1. triclinic In$_{3}$PH$_{2}$Te$_{3}$ [P1]: DFT-r2SCAN volume per atom 31.1 Å³ per atom